Simulation summary

## bare Cu(111), surface Cu atom (bonded to 9 Cu, and to Cl and Sn of the adsorbate; level with the adsorbate-free surface's top heavy atom) beside reacted SnCl4 (split into Cl2Sn (on Cu) and 2 × Cl (on Cu)), coverage 1.14 per nm²
RPBE ΔSCF on r2SCAN+rVV10 geometries results
remark: its lab check passed, but had no case like this; other products may be lower
Cu 2p3/2 core-level binding energy relative to EF (calibrated against one experimental peak): 932.91 eV
Cu 2p3/2 CLS relative to the substrate component: 0.10 eV